We ran r²SCAN on Nb₅TaC₆ [C2/m, #12] and found that its resistivity times mean free path along worst axis is 9.15 ×10⁻¹⁶ Ω m². When Sn₆CuTi₁₀ [P3̄1m, #162] is calculated with r²SCAN, the bulk modulus is 112 GPa. We ran r²SCAN on Zn₆Mg₂Ba [Immm, #71] and found that its interband ε2 (0.5 eV) is 54, its interband ε2 (0.75 eV) is 56, its interband ε2 (1 eV) is 47, its interband ε2 (1.25 eV) is 36, its interband ε2 (1.5 eV) is 22 and its interband ε2 (2 eV) is 18. We ran r²SCAN on In₅ZnHf₆ [Cmmm, #65] and found that its absorption of a small sphere in water (400 to 700 nm) is 14 μm²/μm³ and its absorption of a small sphere in water (700 to 1350 nm) is 7.3 μm²/μm³. When SnPdHo [Pnma, #62] is calculated with r²SCAN, the mean Bader charge (Ho) is 1.62 e, the mean Bader charge (Pd) is -1.21 e and the mean Bader charge (Sn) is -0.41 e. We ran r²SCAN+rVV10 shifted to the HSE06 gap on K₂GeI₂Cl₂ [I4/mmm, #139] and found that its refractive index at long wavelengths is 2.15, its electronic permittivity is 4.64, its refractive index at 589 nm is 2.59, its birefringence at long wavelengths is 0.015, its birefringence at 589 nm is 0.401 and its onset of direct absorption at 1 per μm is 1.98 eV. We ran r²SCAN+rVV10 on IrBrCl₃ [Cc, #9] and found that its mean Bader basin volume (Ir) is 14.5 Å³, its mean Bader basin volume (Br) is 30.1 Å³ and its mean Bader basin volume (Cl) is 24.7 Å³. We ran HSE on Ag3Mg4Mo6O24 [P-1] and found that its sizes of the largest moments within atomic spheres (Ag) is 0.19 μB. We ran r²SCAN+rVV10 on Nb₂CuSe₄ [P3m1, #156] and found that its field gradient Vzz (Cu) is -3.35 ×10²¹ V/m², its field gradient's asymmetry (Cu) is 0.00, its quadrupole coupling size (Cu) is 17.8 MHz and its highest NQR line (Cu) is 8.91 MHz. We ran r²SCAN on Rh₆RuFe₃ [P2₁/m, #11] and found that its formation energy is -0.1 eV per atom. We ran r²SCAN+U on Ra2LuPuO6 [Fm-3m] and found that its formation energy is -3.4 eV per atom. We ran r²SCAN + spin-orbit coupling on RbLaGeSe4 [P21] and found that its valence spin splitting is 14 meV, its valence spin splitting coefficient α is 0.19 eV Å and its conduction spin splitting is 0.00 meV. We ran r²SCAN on ZnPt₃Fe₂ [P4/mmm, #123] and found that its shear modulus is 84.7 GPa, its Young's modulus is 224 GPa, its Poisson ratio is 0.32, its density is 15.1 g/cm³, its hydrostatic bulk modulus is 211 GPa and its universal anisotropy index is 0.50. When SrFeCoSi2 [I-4m2] is calculated with r²SCAN, the electrons per atom (filled shells, Fe 3d) is 7.0, the band centre from the Fermi level (filled shells, Fe 3d) is -2.04 eV, the electrons per atom (filled shells, Co 3d) is 8.0, the band centre from the Fermi level (filled shells, Co 3d) is -2.03 eV, the electrons per atom (filled shells, Si 3p) is 3.2 and the band centre from the Fermi level (filled shells, Si 3p) is -3.06 eV. We ran r²SCAN+rVV10 shifted to the HSE06 gap on AuLaOSe [P2₁, #4] and found that its refractive index at 589 nm (along c) is 2.94, its refractive index at 589 nm (along b) is 3.04 and its refractive index at 589 nm (along a) is 3.29. When K₂AgCr₂O₈·2H₂O [P1̄, #2] is calculated with HSE, the calculated least direct gap is 2.32 eV. When Nb₃CuRbCl₉ [P1̄, #2] is calculated with r²SCAN, the shear modulus is 13.2 GPa, the Young's modulus is 33.7 GPa, the Poisson ratio is 0.27, the density is 3.80 g/cm³, the hydrostatic bulk modulus is 24.3 GPa and the universal anisotropy index is 0.73. We ran r²SCAN+rVV10 on RaKAs [Pnma, #62] and found that its mean Bader charge (K) is 0.72 e, its mean Bader charge (Ra) is 1.26 e and its mean Bader charge (As) is -1.99 e. When FeCmO₃ [Pnma, #62] is calculated with HSE, the sizes of the largest moments within atomic spheres (Cm) is 6.41 μB and the sizes of the largest moments within atomic spheres (Fe) is 3.99 μB. When Au₇Mg [Fm3̄m, #225] is calculated with r²SCAN, the volume is 17 Å³ per atom. We ran r²SCAN on CuYCaS₃ [Cmcm, #63] and found that its electrons per atom (filled shells, Y 4d) is 1.9, its electrons per atom (filled shells, Cu 3d) is 9.7, its band centre from the valence band top (filled shells, Cu 3d) is -1.97 eV, its electrons per atom (filled shells, S 3p) is 5.0 and its band centre from the valence band top (filled shells, S 3p) is -2.99 eV. We ran r²SCAN on CrTi₂B₆ [P6/mmm, #191] and found that its magnetisation is 0.32 T and its spin polarisation at Fermi level is 33 %. We ran r²SCAN on NiLa₄Ge₃ [Pmm2, #25] and found that its formation energy is -0.7 eV per atom. When Sn₄PdRh₂ [C2/m, #12] is calculated with r²SCAN (remark: metallic, and in good metals electrons carry most of the heat), the bulk over shear modulus is 2.43, the longitudinal sound speed is 4.16 km/s, the transverse sound speed is 2.14 km/s, the mean sound speed is 2.40 km/s, the Debye temperature is 262 K and the minimum lattice thermal conductivity is 0.63 W/(m K). When Zn₂MgO₃ [Immm, #71] is calculated with r²SCAN, the nearest neighbours (Mg–O) is 2.10 Å and the nearest neighbours (Zn–O) is 2.12 Å. We ran r²SCAN on Ti₂Sc₄Si₃C₃ [C2/c, #15] and found that its plasma frequency is 2.36 eV, its rms Fermi velocity is 2.44 ×10⁵ m/s, its resistivity times mean free path is 24.1 ×10⁻¹⁶ Ω m², its lowest plasma frequency is 1.02 eV, its highest plasma frequency is 2.82 eV and its resistivity times mean free path along best axis is 17.3 ×10⁻¹⁶ Ω m². We ran r²SCAN on Sc4GeCAs [I4mm] and found that its calculated band gap is 0.0 eV. We ran r²SCAN on Cr₂WSi₆ [C222, #21] and found that its mean electron effective mass is 0.90 electron masses. When Pd8Sb3 [R-3c] is calculated with r²SCAN, the states at the Fermi level per eV per atom of its element (Pd 4d) is 0.25, the states at the Fermi level per eV per atom of its element (Sb 5s) is 0.057 and the states at the Fermi level per eV per atom of its element (Sb 5p) is 0.41. When HfOSe [P213] is calculated with r²SCAN, the field gradient Vzz (Hf) is 12.5 ×10²¹ V/m², the field gradient's asymmetry (Hf) is 0.00, the quadrupole coupling size (Hf) is 1022 MHz, the highest NQR line (Hf) is 219 MHz, the field gradient Vzz (O) is -3.23 ×10²¹ V/m² and the field gradient's asymmetry (O) is 0.00. We ran r²SCAN on Mg9AgIn2 [P4/mmm] and found that its wavelength (dip in reflectance) is 510 nm and its reflectance (dip in reflectance) is 81 %. We ran r²SCAN on Cu₂PdSrSi [Imm2, #44] and found that its colour CIELAB (L*) is 78, its colour CIELAB (a*) is 0.00, its colour CIELAB (b*) is 2 and its colour CIELAB (C*) is 2.